Formula; Symmetry; Method; Remark; Formation energy [eV per atom]; measured
HfMoAs4; #8; PET-MAD-S 1.6 (machine-learned potential); -; -0.50; -
In3GaN4; P-43m; SevenNet-l3i5+D3(BJ) (machine-learned potential); -; -0.14; -
Y2Sc2InGa2N7; Imm2; DFT (PBEsol); -; -1.05; -
CrB; #63; r2SCAN meta-GGA; doubtful: it includes the strain energy of another functional's geometry; -0.39; formation enthalpy -0.391 eV/atom (orthorhombic)
ReRu; #166; DFT (PBEsol); -; 0.06; -
NbC; P63/mmc; AM05; doubtful: it includes the strain energy of another functional's geometry; -0.52; NbC (B1, Fm-3m): formation enthalpy -33.7 kcal/mol (298 K)
Hg3Zn3Se3TeS2; #157; DFT (PBE); -; -0.40; -
Rb2O; #166; BLYP; doubtful: it includes the strain energy of another functional's geometry; -1.01; Rb2O (Fm-3m): formation enthalpy -82.9 kcal/mol (298 K)